Computed values

monoclinic Sr$_{2}$PtAg (space group P2$_{1}$/m) by DFT (r2SCAN) → absorptive part of the interband relative permittivity at 3 eV 8.7, absorptive part of the interband relative permittivity at 5 eV 3.1
Na3Bi2USe6 (space group C2/m) by r2SCAN+rVV10 → convex hull distance ΔE$_{hull}$ 17 meV atom⁻¹, E$_{coh}$ per atom 3.65 eV/atom, D$_{calc}$ 6.23 g/cc, energy of formation including the spin-orbit interaction -1.036 eV/atom